Simulation summary

When the elementary step CCHCHCHCHC_ad → 2 CHCHC_ad on Si-terminated Mo3Si(110) is calculated with harmonic transition-state theory on optB88-vdW//rev-vdW-DF2 (remark: the same calculation in rev-vdW-DF2 missed its lab check on barriers), the log10 of the forward rate constant in s⁻¹ (200 °C) is 2.2, the log10 of the forward rate constant in s⁻¹ (300 °C) is 4.1, the log10 of the forward rate constant in s⁻¹ (400 °C) is 5.5 and the log10 of the backward rate constant in s⁻¹ (300 °C, per site at unit coverages) is -2.2.